hydroxylated monoclinic HfO2(001) surface (7.6 bridging OH/nm²), O atom (bonded to H and O, and to Hf of the surface) of intact adsorbed H2O2, adsorbed at an areal density of 0.95/nm² | PBEsol ΔSCF on r²SCAN+rVV10 geometries (remark: its lab check passed, but had no case like this; less sure, as electrons probably drifted into a level that the hole pulls down) | O 1s BE (vs. E_vac of the adsorbate-free surface, one-point calibration to experiment): 539.91 eV | XPS chemical shift of O 1s from the substrate component: 4.51 eV